unmodified iridium (111), ordered monolayer of the phosphonic acid C6H6F9O3P (R-PO(OH)2 → RPO3H* + ½ H2, R = 1H,1H,2H,2H-perfluorohexyl), 3.14 molecules/nm², 2 per cell
functional: BEEF-vdW on rev-vdW-DF2 geometries
remark: not checked against measurements
work function of the bare surface: 5.72 eV